Computed values

1. Li2O in Fm-3m, +0.75% shear strain between [001] and [110]: DFT (PBE) strain energy per atom 0.084 meV per atom, shear component of the stress tensor 0.423 GPa
2. zinc-blende BP in F-43m, -2.4% uniaxial strain along [111]: DFT (PBE) strain energy per atom 8.944 meV per atom, σ (uniaxial, tension positive) -10.13 GPa
3. Al2As2InP in I-4m2, #119, (001) in-plane biaxial strain of +1.5%, no out-of-plane cell relaxation: PET-OMat-S (machine-learned potential) strain energy per atom 4.794 meV per atom, mean in-plane stress (negative in compression) 2.035 GPa
4. AlBP2 in P-4m2, -1% uniaxial strain along [100]: PBE+D3 strain energy per atom 1.030 meV per atom, σ (uniaxial, tension positive) -2.067 GPa